DFT results

Within Boltzmann equation in r2SCAN, tetragonal BeZnSi2As4 (space group I-4) is found to have a lattice thermal conductivity anisotropy ratio κ_max/κ_min at 300 K (BTE, r2SCAN) of 1.11, a lattice contribution to the thermal conductivity along the least conducting axis at 300 K, calculated by solving the BTE with the r²SCAN functional of 36.43 W/mK, a mean relative phonon linewidth at 300 K (r2SCAN) of 0.4 % and an isotropic average of the lattice thermal conductivity tensor at 300 K (Boltzmann transport, r2SCAN meta-GGA) of 39.09 W/mK.
Within Boltzmann equation in r2SCAN, tetragonal FeCrTeO6 (space group P42nm) (remark: without scattering by spins) is found to have a lattice thermal conductivity anisotropy ratio κ_max/κ_min at 300 K (BTE, r2SCAN) of 1.08, a κ_lat along the lowest-conductivity axis (T = 300 K, r²SCAN) of 20.32 W/mK and an isotropic average of the lattice thermal conductivity tensor at 300 K (Boltzmann transport, r2SCAN meta-GGA) of 20.84 W/mK.
rhombohedral Mg2Al3CrS8 (space group R-3m) was studied in Boltzmann equation in r2SCAN (remark: without scattering by spins), where its lattice thermal conductivity anisotropy ratio κ_max/κ_min at 300 K (BTE, r2SCAN) equals 1.20, its lattice contribution to the thermal conductivity along the least conducting axis at 300 K, calculated by solving the BTE with the r²SCAN functional equals 11.52 W/mK and its isotropic average of the lattice thermal conductivity tensor at 300 K (Boltzmann transport, r2SCAN meta-GGA) equals 12.27 W/mK.
Within Boltzmann equation in r2SCAN, Cu2HgSnTe3Se (space group Cm) (remark: without scattering by electrons) is found to have a lattice thermal conductivity anisotropy ratio κ_max/κ_min at 300 K (BTE, r2SCAN) of 1.34, a lattice contribution to the thermal conductivity along the least conducting axis at 300 K, calculated by solving the BTE with the r²SCAN functional of 1.65 W/mK and an isotropic average of the lattice thermal conductivity tensor at 300 K (Boltzmann transport, r2SCAN meta-GGA) of 2.02 W/mK.
monoclinic Mn5CrO8 (space group C2/m) was studied in Boltzmann equation in r2SCAN (remark: without scattering by spins), where its lattice thermal conductivity anisotropy ratio κ_max/κ_min at 300 K (BTE, r2SCAN) equals 1.24, its lattice contribution to the thermal conductivity along the least conducting axis at 300 K, calculated by solving the BTE with the r²SCAN functional equals 10.56 W/mK and its average lattice thermal conductivity at 300 K (r2SCAN) equals 11.98 W/mK.
cubic InAl7As8 (space group F-43m) was studied in Boltzmann equation in r2SCAN, where its lattice thermal conductivity anisotropy ratio κ_max/κ_min at 300 K (BTE, r2SCAN) equals 1.00, its lattice contribution to the thermal conductivity along the least conducting axis at 300 K, calculated by solving the BTE with the r²SCAN functional equals 35.90 W/mK, its average phonon linewidth-to-frequency ratio at 300 K from the Boltzmann transport equation with r2SCAN equals 0.33 % and its isotropic average of the lattice thermal conductivity tensor at 300 K (Boltzmann transport, r2SCAN meta-GGA) equals 35.90 W/mK.
Within Boltzmann equation in r2SCAN, tetragonal CaAgF4 (space group I4/mcm) (remark: without scattering by spins) is found to have a lattice thermal conductivity anisotropy ratio κ_max/κ_min at 300 K (BTE, r2SCAN) of 1.26, a lattice contribution to the thermal conductivity along the least conducting axis at 300 K, calculated by solving the BTE with the r²SCAN functional of 3.74 W/mK, an isotropic average of the lattice thermal conductivity tensor at 300 K (Boltzmann transport, r2SCAN meta-GGA) of 4.07 W/mK and an average lattice thermal conductivity at 300 K for a grain size of 20 nm (r2SCAN) of 2.11 W/mK.
Within Boltzmann equation in r2SCAN+rVV10, Sn2Te3 (space group R-3m) (remark: without scattering by electrons; metallic, and in good metals electrons carry most of the heat; the lattice part leaves out scattering by electrons, so may be too high) is found to have a lattice thermal conductivity anisotropy ratio κ_max/κ_min at 300 K (BTE, r2SCAN) of 2.94, a vdW-corrected r2SCAN phonon thermal conductivity κ_ph in the direction of poorest heat conduction at 300 K of 0.779 W/mK and an isotropic average of the lattice thermal conductivity tensor at 300 K (Boltzmann transport, r2SCAN meta-GGA) of 1.79 W/mK.